Within r2SCAN ΔSCF on r2SCAN+rVV10 geometries, a surface Zn atom (bonded to 3 O, and to Cl of the adsorbate; 1.7 Å below the adsorbate-free surface's top heavy atom) beside intact adsorbed ZrCl4 on bare amorphous InGaZnO4 (coverage 0.86 per nm²) (remark: its lab check passed, but had no case like this; one small patch, and a learned potential made the glass) is found to have a Zn 2p3/2 chemical shift referenced to the substrate's own Zn 2p3/2 line of 0.57 eV, an initial-state component of the Zn 2p3/2 binding energy shift with respect to the substrate line of 0.60 eV and a final-state relaxation term in BE(Zn 2p3/2) − BE(substrate Zn 2p3/2) of -0.03 eV.
A surface Zn atom (bonded to 4 O; 1.3 Å below the adsorbate-free surface's top heavy atom; one of 2 alike) beside reacted HF (split into F (on Zn) and H (on O)) on hydroxylated w-ZnO(0001) with a bridging OH coverage of 5.6 nm⁻² (areal coverage of 0.92 per square nanometer) was studied in r2SCAN ΔSCF on r2SCAN+rVV10 geometries (remark: its lab check passed, but had no case like this; the slab has an unscreened polarization field; the slab's own field lowers the top's lines by roughly 0.2 eV against the substrate's; other products may be lower), where its Zn 2p3/2 chemical shift referenced to the substrate's own Zn 2p3/2 line equals 0.65 eV and its initial-state component of the Zn 2p3/2 binding energy shift with respect to the substrate line equals 0.40 eV.